When the neutral H interstitial in trigonal Ca2MgCu2 (P-3m1) (30-atom supercell) is calculated with DFT (PBEsol), the near-Fermi-level density of states (DOS, window half-width ≈ 0.4 eV) is 0.643 states/eV per atom.
When Si replacing Ga in trigonal PtAuGa2 (P-3m1) (with 16.7% silicon) is calculated with DFT (r2SCAN), the near-Fermi-level density of states (DOS, window half-width ≈ 0.4 eV) is 0.385 states/eV per atom.
We ran HSE03 on HfMn2O3 (P-62c) and found that its near-Fermi-level density of states (DOS, window half-width ≈ 0.4 eV) is 0.241 states/eV per atom, its spin polarization near EF is -85.70 %, its largest local magnetic moment (spin contribution) is 4.210 Bohr magnetons and its mixing energy relative to HfO and MnO in the P-62m structure is -92.20 meV per atom.
When neutral antisite Mn on the Ga sublattice in tetragonal MnCoGa2 (I4/mmm) (32-atom supercell) is calculated with DFT (r2SCAN) (remark: doubtful: it relaxed to a cell whose proportions differ from the given one's by over 8%), the near-Fermi-level density of states (DOS, window half-width ≈ 0.4 eV) is 0.444 states/eV per atom, the spin polarization near EF is 0.41 %, the total spin magnetic moment of the cell is 4.153 Bohr magnetons and the largest local magnetic moment (spin contribution) is 3.685 Bohr magnetons.
We ran DFT (r2SCAN) on Ge replacing Ni (site 1 of 2) in T′-La438 (site fraction 1/6) and found that its near-Fermi-level density of states (DOS, window half-width ≈ 0.4 eV) is 0.122 states/eV per atom, its total spin magnetic moment of the cell is 3.502 Bohr magnetons and its largest local magnetic moment (spin contribution) is 1.028 Bohr magnetons.
When Ca3Nb3Ir6Al2Zn (F222) is calculated with r2SCAN+SOC, the near-Fermi-level density of states (DOS, window half-width ≈ 0.4 eV) is 0.616 states/eV per atom and the mixing energy relative to CaNbIr2Al and CaNbIr2Zn in the I-4m2 structure is -4.512 meV per atom.
When a neutral Ti vacancy (site 2 of 2) in tetragonal Ti2Co2Ni2GaAl (P-4m2) (32-atom supercell) is calculated with DFT (PBEsol), the near-Fermi-level density of states (DOS, window half-width ≈ 0.4 eV) is 0.839 states/eV per atom, the spin polarization near EF is 0.10 %, the total spin magnetic moment of the cell is 2.715 Bohr magnetons and the largest local magnetic moment (spin contribution) is 0.250 Bohr magnetons.
When Ge replacing Si in monoclinic Ba3Ga4Si2 (C2/m) (site fraction 1/6) is calculated with SOGGA, the near-Fermi-level density of states (DOS, window half-width ≈ 0.4 eV) is 0.504 states/eV per atom.
When Mg replacing Ge in tetragonal tungsten digermanide (I4/mmm) (site fraction 1/18) is calculated with hybrid DFT (HSE06), the near-Fermi-level density of states (DOS, window half-width ≈ 0.4 eV) is 0.235 states/eV per atom.
When a neutral Ti vacancy (site 1 of 5) in orthorhombic Ti12InSn3 (Pmmm) (32-atom supercell) is calculated with DFT (PBEsol), the near-Fermi-level density of states (DOS, window half-width ≈ 0.4 eV) is 1.435 states/eV per atom.
When Cd replacing Al in monoclinic Ti5ZnAl2 (C2/m) (site fraction 1/8) is calculated with hybrid DFT (HSE06), the near-Fermi-level density of states (DOS, window half-width ≈ 0.4 eV) is 0.686 states/eV per atom.
We ran DFT (r2SCAN) on tetragonal Ca3Mg2Ag (P4/mmm) and found that its near-Fermi-level density of states (DOS, window half-width ≈ 0.4 eV) is 0.706 states/eV per atom.
When a substitutional W dopant in cubic palladium (Fm-3m) (site fraction 1/27) is calculated with hybrid DFT (HSE06), the near-Fermi-level density of states (DOS, window half-width ≈ 0.4 eV) is 1.046 states/eV per atom.
We ran MS-PBEl on Cl substituting for S in Hf4SeS (P-6m2) (1 in 4) and found that its near-Fermi-level density of states (DOS, window half-width ≈ 0.4 eV) is 0.525 states/eV per atom.
We ran hybrid DFT (HSE06) on Li replacing Cu (next to 8 Al, 5 Cu and 1 Ir) in orthorhombic IrCo4Cu3Al8 (Pmm2) (site fraction 1/6) and found that its near-Fermi-level density of states (DOS, window half-width ≈ 0.4 eV) is 0.225 states/eV per atom, its spin polarization near EF is -1.09 %, its total spin magnetic moment of the cell is 7.382 Bohr magnetons and its largest local magnetic moment (spin contribution) is 1.406 Bohr magnetons.
When a neutral W-on-Mo antisite (next to 6 Mo and 2 W) in WMo8 (I4/mmm) (27-atom cell) is calculated with DFT (r2SCAN), the near-Fermi-level density of states (DOS, window half-width ≈ 0.4 eV) is 0.575 states/eV per atom.
We ran hybrid DFT (HSE06) on a neutral Mg vacancy (next to 2 Bi and 10 Mg) in tetragonal Mg8Bi (I4/mmm) (72-atom supercell) (remark: doubtful) and found that its near-Fermi-level density of states (DOS, window half-width ≈ 0.4 eV) is 0.349 states/eV per atom.
When a neutral Sn vacancy (site 2 of 3) in Sn3Si7 (Imm2) (30-atom cell) is calculated with HISS, the near-Fermi-level density of states (DOS, window half-width ≈ 0.4 eV) is 0.062 states/eV per atom.
When tetragonal V7Ir (I4/mmm) is calculated with DFT (PBEsol), the near-Fermi-level density of states (DOS, window half-width ≈ 0.4 eV) is 0.959 states/eV per atom.
We ran HSEsol on Co replacing Pd in tetragonal SrMgPdSi2 (I-4m2) (site fraction 1/5) and found that its near-Fermi-level density of states (DOS, window half-width ≈ 0.4 eV) is 0.267 states/eV per atom, its spin polarization near EF is -8.38 %, its total spin magnetic moment of the cell is 2.088 Bohr magnetons and its largest local magnetic moment (spin contribution) is 2.129 Bohr magnetons.
When Ga replacing Al (8-fold site) in trigonal CoAgAl3 (P3m1) (site fraction 1/18) is calculated with hybrid DFT (HSE06), the near-Fermi-level density of states (DOS, window half-width ≈ 0.4 eV) is 0.216 states/eV per atom.
We ran MS-B86bl on hexagonal TaMo3S6Se2 (P-6m2) and found that its near-Fermi-level density of states (DOS, window half-width ≈ 0.4 eV) is 0.199 states/eV per atom.
When Cl replacing Te in trigonal Zr4S2Se5Te (P3m1) (site fraction 1/4) is calculated with vdW-DF3-opt1, the near-Fermi-level density of states (DOS, window half-width ≈ 0.4 eV) is 0.253 states/eV per atom.
We ran OFR2 on a neutral Au vacancy (10-fold site) in Au7AgGa2Sb2 (I4/mmm) (24-atom cell) and found that its near-Fermi-level density of states (DOS, window half-width ≈ 0.4 eV) is 0.398 states/eV per atom.
When Al substituting for Fe in Ba3UFeSe6 (R-3c) (1 in 4) is calculated with DFT (r2SCAN) (remark: not the ground state), the near-Fermi-level density of states (DOS, window half-width ≈ 0.4 eV) is 0.305 states/eV per atom, the spin polarization near EF is 76.09 %, the total spin magnetic moment of the cell is 21 Bohr magnetons and the largest local magnetic moment (spin contribution) is 3.469 Bohr magnetons.
We ran DFT (r2SCAN) on orthorhombic LuMn2C2 (Fddd) and found that its near-Fermi-level density of states (DOS, window half-width ≈ 0.4 eV) is 0.678 states/eV per atom.
When NiIn6 (P4/mmm) is calculated with BEEF-vdW, the near-Fermi-level density of states (DOS, window half-width ≈ 0.4 eV) is 0.492 states/eV per atom.
We ran optB88-vdW on neutral antisite Zn on the Al sublattice (next to 4 Ag, 3 Al and 5 Zn) in triclinic Ag3Zn4Al4 (P-1) (33-atom supercell) and found that its near-Fermi-level density of states (DOS, window half-width ≈ 0.4 eV) is 0.308 states/eV per atom.
We ran HSEsol on orthorhombic Pt3Si (Pnma) and found that its near-Fermi-level density of states (DOS, window half-width ≈ 0.4 eV) is 0.208 states/eV per atom.
We ran DFT (r2SCAN) on trigonal Ta5Nb5C2N3 (P3m1) and found that its near-Fermi-level density of states (DOS, window half-width ≈ 0.4 eV) is 0.391 states/eV per atom.
We ran DFT (r2SCAN) on Au replacing Co (site 3 of 3) in tetragonal Co4Ni3Ag (P-4m2) (site fraction 1/16) and found that its near-Fermi-level density of states (DOS, window half-width ≈ 0.4 eV) is 0.893 states/eV per atom, its spin polarization near EF is -68.92 %, its total spin magnetic moment of the cell is 35.45 Bohr magnetons and its largest local magnetic moment (spin contribution) is 2.009 Bohr magnetons.
We ran hybrid DFT (HSE06) on trigonal LaInAl (P31m) and found that its near-Fermi-level density of states (DOS, window half-width ≈ 0.4 eV) is 0.481 states/eV per atom.